Calculated properties

BaAgTeSe$_{3}$ (space group P2$_{1}$/m, No. 11) was studied in r2SCAN+rVV10, where its electrons per atom (filled shells, Te 5p) equals 3.5, its electrons per atom (filled shells, Se 4p) equals 4.8 and its band centre from the Fermi level (filled shells, Se 4p) equals -2.78 eV.

IrPt2Sb6 (space group P-31m) was studied in r²SCAN, where its electrons per atom (filled shells, Sb 5p) equals 3.2 and its band centre from the Fermi level (filled shells, Sb 5p) equals -3.33 eV.

AcCo$_{4}$O$_{8}$ (space group C2/m, No. 12) was studied in r2SCAN+U, where its electrons per atom (filled shells, O 2p) equals 4.9 and its band centre from the valence band top (filled shells, O 2p) equals -3.35 eV.

Within r²SCAN, BaCuInS$_{3}$ (space group Cmcm, No. 63) is found to have an electrons per atom (filled shells, Ba 5p) of 6.0, a band centre from the valence band top (filled shells, Ba 5p) of -13.02 eV, an electrons per atom (filled shells, Cu 3d) of 9.8, a band centre from the valence band top (filled shells, Cu 3d) of -1.47 eV, an electrons per atom (filled shells, In 5s) of 0.9 and a band centre from the valence band top (filled shells, In 5s) of -6.76 eV.

Within r2SCAN+rVV10, RaAsS$_{3}$ (space group P2$_{1}$/c, No. 14) is found to have an electrons per atom (filled shells, As 4s) of 1.4, a band centre from the valence band top (filled shells, As 4s) of -12.28 eV, an electrons per atom (filled shells, As 4p) of 2.9, an electrons per atom (filled shells, S 3p) of 4.8 and a band centre from the valence band top (filled shells, S 3p) of -1.62 eV.

ordered Cs$_{1.5}$Rb$_{0.5}$AuSb (space group Pm, No. 6) was studied in r2SCAN+rVV10, where its electrons per atom (filled shells, Sb 5s) equals 1.7, its band centre from the valence band top (filled shells, Sb 5s) equals -8.46 eV, its electrons per atom (filled shells, Sb 5p) equals 4.4 and its band centre from the valence band top (filled shells, Sb 5p) equals -1.42 eV.

Within r2SCAN+U, CuFeAlO$_{4}$ (space group C222$_{1}$, No. 20) is found to have an electrons per atom (filled shells, Cu 3d) of 9.2, a band centre from the valence band top (filled shells, Cu 3d) of -3.49 eV, an electrons per atom (filled shells, Fe 3d) of 5.6, a band centre from the valence band top (filled shells, Fe 3d) of -6.08 eV, an electrons per atom (filled shells, Al 3p) of 0.7 and a band centre from the valence band top (filled shells, Al 3p) of -4.27 eV.

Pd$_{8}$AuIn$_{2}$ (space group C2/m, No. 12) was studied in r²SCAN, where its electrons per atom (filled shells, Pd 4d) equals 9.4, its band centre from the Fermi level (filled shells, Pd 4d) equals -2.44 eV, its electrons per atom (filled shells, Au 5d) equals 9.7, its band centre from the Fermi level (filled shells, Au 5d) equals -4.05 eV, its electrons per atom (filled shells, In 5s) equals 1.0 and its band centre from the Fermi level (filled shells, In 5s) equals -6.40 eV.

Within r²SCAN, BaNiIn4 (space group Pmma) is found to have an electrons per atom (filled shells, In 5p) of 2.2 and a band centre from the Fermi level (filled shells, In 5p) of -3.05 eV.

Within r2SCAN+rVV10, TlPH$_{2}$Se$_{2}$ (space group C2/m, No. 12) is found to have an electrons per atom (filled shells, Se 4p) of 4.5 and a band centre from the valence band top (filled shells, Se 4p) of -1.78 eV.

PdAg$_{6}$Au$_{12}$ (space group R-3, No. 148) was studied in r²SCAN, where its electrons per atom (filled shells, Pd 4d) equals 9.5, its band centre from the Fermi level (filled shells, Pd 4d) equals -2.12 eV, its electrons per atom (filled shells, Ag 4d) equals 9.9, its band centre from the Fermi level (filled shells, Ag 4d) equals -4.60 eV, its electrons per atom (filled shells, Au 5d) equals 9.8 and its band centre from the Fermi level (filled shells, Au 5d) equals -4.30 eV.

Within r²SCAN, BaRh$_{2}$SnGe (space group I4mm, No. 107) is found to have an electrons per atom (filled shells, Sn 5p) of 2.9, a band centre from the Fermi level (filled shells, Sn 5p) of -2.83 eV, an electrons per atom (filled shells, Ge 4s) of 1.5, a band centre from the Fermi level (filled shells, Ge 4s) of -8.98 eV, an electrons per atom (filled shells, Ge 4p) of 2.9 and a band centre from the Fermi level (filled shells, Ge 4p) of -3.27 eV.

Y$_{2}$Ni$_{16}$Al (space group R3m, No. 160) was studied in r²SCAN, where its electrons per atom (filled shells, Y 4d) equals 2.2, its band centre from the Fermi level (filled shells, Y 4d) equals -2.86 eV, its electrons per atom (filled shells, Ni 3d) equals 8.8, its band centre from the Fermi level (filled shells, Ni 3d) equals -2.08 eV, its electrons per atom (filled shells, Al 3p) equals 2.5 and its band centre from the Fermi level (filled shells, Al 3p) equals -4.48 eV.

MnAuTe$_{4}$ (space group C2/m, No. 12) was studied in r2SCAN+rVV10, where its electrons per atom (filled shells, Mn 3d) equals 5.4, its band centre from the Fermi level (filled shells, Mn 3d) equals -3.44 eV, its electrons per atom (filled shells, Au 5d) equals 9.6, its band centre from the Fermi level (filled shells, Au 5d) equals -4.86 eV, its electrons per atom (filled shells, Te 5s) equals 1.9 and its band centre from the Fermi level (filled shells, Te 5s) equals -11.55 eV.

TiTeS (space group P3m1, No. 156) was studied in r2SCAN+rVV10, where its electrons per atom (filled shells, Ti 3d) equals 2.7, its band centre from the Fermi level (filled shells, Ti 3d) equals -3.11 eV, its electrons per atom (filled shells, Te 5s) equals 1.9, its band centre from the Fermi level (filled shells, Te 5s) equals -11.38 eV, its electrons per atom (filled shells, Te 5p) equals 4.3 and its band centre from the Fermi level (filled shells, Te 5p) equals -2.93 eV.

WIr (space group P4/mmm) was studied in r²SCAN, where its electrons per atom (filled shells, W 5d) equals 4.9, its band centre from the Fermi level (filled shells, W 5d) equals -3.32 eV, its electrons per atom (filled shells, Ir 5d) equals 7.8 and its band centre from the Fermi level (filled shells, Ir 5d) equals -3.75 eV.

Within r²SCAN, Ba$_{5}$InGa$_{2}$ (space group I4/mcm, No. 140) is found to have an electrons per atom (filled shells, Ba 5p) of 6.0, a band centre from the Fermi level (filled shells, Ba 5p) of -14.33 eV, an electrons per atom (filled shells, In 5s) of 1.7, a band centre from the Fermi level (filled shells, In 5s) of -4.86 eV, an electrons per atom (filled shells, In 5p) of 3.4 and a band centre from the Fermi level (filled shells, In 5p) of -0.72 eV.

Ag$_{4}$Zn$_{5}$Ga$_{2}$ (space group P2/m, No. 10) was studied in r²SCAN, where its electrons per atom (filled shells, Ga 4p) equals 2.8 and its band centre from the Fermi level (filled shells, Ga 4p) equals -4.00 eV.

BaCa2Zn2Ge2 (space group R-3m) was studied in r²SCAN, where its electrons per atom (filled shells, Ge 4p) equals 4.2 and its band centre from the Fermi level (filled shells, Ge 4p) equals -2.74 eV.

Within r²SCAN, monoclinic CsTa(PO4)2 (space group C2/m, No. 12) is found to have an electrons per atom (filled shells, O 2p) of 5.0 and a band centre from the valence band top (filled shells, O 2p) of -2.79 eV.

Within r²SCAN, ScZn12 (space group I4/mmm) is found to have an electrons per atom (filled shells, Sc 3d) of 2.4, a band centre from the Fermi level (filled shells, Sc 3d) of -1.60 eV, an electrons per atom (filled shells, Zn 3d) of 10 and a band centre from the Fermi level (filled shells, Zn 3d) of -7.92 eV.

Within r2SCAN+rVV10, C$_{13}$H$_{9}$F$_{4}$I$_{2}$NOS (space group P2$_{1}$, No. 4) is found to have an electrons per atom (filled shells, N 2p) of 4.2, a band centre from the valence band top (filled shells, N 2p) of -4.83 eV, an electrons per atom (filled shells, S 3p) of 2.6, a band centre from the valence band top (filled shells, S 3p) of -4.97 eV, an electrons per atom (filled shells, I 5p) of 4.8 and a band centre from the valence band top (filled shells, I 5p) of -1.84 eV.

Ta4NbIn (space group C2/m) was studied in r²SCAN, where its electrons per atom (filled shells, In 5p) equals 2.5 and its band centre from the Fermi level (filled shells, In 5p) equals -3.02 eV.

Mg$_{5}$Cu$_{6}$Al (space group Immm, No. 71) was studied in r²SCAN, where its electrons per atom (filled shells, Cu 3d) equals 9.8, its band centre from the Fermi level (filled shells, Cu 3d) equals -3.39 eV, its electrons per atom (filled shells, Al 3p) equals 3.3 and its band centre from the Fermi level (filled shells, Al 3p) equals -3.57 eV.